r²SCAN+rVV10 predicts that BaCoC$_{2}$O$_{6}$ (R$\bar{3}$m, No. 166) (spins alternating (10-10) planes) has a maximum local spin moment of 2.656 Bohr magnetons.